| compound | space group | functional | remark | phonon-limited electrical resistivity along a at 673 K [micro-ohm cm] | electron-phonon resistivity at 673 K along [001] [micro-ohm cm] | direction-averaged phonon-limited resistivity at 673 K [micro-ohm cm] |
|---|---|---|---|---|---|---|
| YRu$_2$Si$_2$ | I4/mmm, no. 139 | r²SCAN with spin–orbit coupling + Boltzmann transport | the same calculation in r2SCAN missed its lab check | 46.4 | 28.4 | 38.3 |
| C14 Laves phase LuOs$_2$ | - | r²SCAN with spin–orbit coupling + Boltzmann transport | the same calculation in r2SCAN missed its lab check; the mean free path is too short for Boltzmann transport to be reliable | 317 | 152 | 232 |
| Os2Al3 | I4/mmm | r²SCAN + Boltzmann transport | this method missed its lab check | 24.5 | 102 | 32.8 |
| Zr$_4$Al$_3$ | P6/mmm, no. 191 | r²SCAN with spin–orbit coupling + Boltzmann transport | the same calculation in r2SCAN missed its lab check | 72.8 | 37.1 | 55.1 |